Computed values

[PBEsol ΔSCF on r²SCAN+rVV10 geometries] AlN(0001) with 0.75 F per top-layer Al atom, surface Al atom (bonded to 3 N and F; 1.8 Å below the adsorbate-free surface's top heavy atom) beside intact adsorbed WF6, surface coverage 1.00 nm⁻² (remark: its lab check passed, but had no case like this; the slab has an unscreened polarization field; the slab's own field lowers the top's lines by roughly 0.55 eV against the substrate's; a bond of the surface opens): ΔBE(Al 2p3/2) vs. the substrate peak = 0.84 eV